DFT results

r2SCAN+rVV10 run on non-crystalline Si-Ba-Al-P-O (cation ratio Si:Ba:Al:P = 68:16:10:6) (remark: a learned potential made the glass; this method failed its lab check; its conductivities tend to be low) finished: Allen-Feldman thermal conductivity at 300 K = 0.723 W/m-K, thermal diffusivity κ/(ρc) at 300 K = 0.414 mm²/s
r2SCAN+rVV10 run on non-crystalline gallium-germanium-tellurium-selenium (17 at.% Ga, 14 at.% Ge, 12 at.% Te and 57 at.% Se) (remark: a learned potential made the glass; this method failed its lab check; its conductivities tend to be low) finished: Allen-Feldman thermal conductivity at 300 K = 0.152 W/m-K, thermal diffusivity κ/(ρc) at 300 K = 0.115 mm²/s